{"formula": "tungsten titanium germanide (WTiGe2)", "sg": "P-6m2", "xc": "r²SCAN", "phonon resistivity ρ_ph perpendicular to c at T = 300 K [uOhm cm]": 17.17, "phonon-limited electrical resistivity ρ_c at 300 K [uOhm cm]": 29.21, "electron-phonon interaction constant lambda": 0.405, "electron mean free path (EMFP) at 300 K [nm]": 7.185}
{"formula": "chromium boride (CrB2)", "sg": "P63/mmc", "xc": "HSE06", "lowest zone-center optical phonon frequency (negative if imaginary) [cm^-1]": 164.4}
{"formula": "potassium calcium bismuth arsenide (K2Ca2BiAs)", "sg": "P4mm", "case": "+0.75% biaxial strain parallel to (001)", "xc": "HSE06", "calculated smallest valence-to-conduction band gap at the same k-point [eV]": 1.668}
{"formula": "hafnium aluminum carbide (Hf2AlC)", "sg": "C2/m", "xc": "BEEF-vdW", "density of states N(E) averaged over approximately E_F ± 0.4 eV [states/eV per atom]": 0.321}
{"formula": "theta-Al2O3", "case": "+1% biaxial strain parallel to (001)", "xc": "HLE17", "calculated smallest valence-to-conduction band gap at the same k-point [eV]": 5.761, "lab value": "unstrained Al2O3 (α, R-3c): band gap 8.7 eV (single crystal)"}
{"formula": "nickel yttrium selenide (NiYSe)", "sg": "Amm2", "xc": "r2SCAN+rVV10", "density of states N(E) averaged over approximately E_F ± 0.4 eV [states/eV per atom]": 0.463}
{"formula": "barium calcium germanide (Ba2Ca3Ge)", "sg": "R-3m", "xc": "PBEsol", "elastic stiffness c44 [GPa]": 11.22, "Hill-averaged Poisson ratio": 0.340, "longitudinal sound velocity v_l (polycrystalline) [km/s]": 2.836, "S-wave velocity of the polycrystalline material [km/s]": 1.397, "Θ_D (elastic) [K]": 139.0}
{"formula": "W-Ru-Ir compound WRuIr2", "sg": "I-4m2", "case": "at the lattice parameters of WRuNi2", "xc": "PET-OMat-S (machine-learned potential)", "remark": "without LO-TO splitting", "maximum zone-center phonon frequency (no LO-TO splitting) [cm^-1]": 250}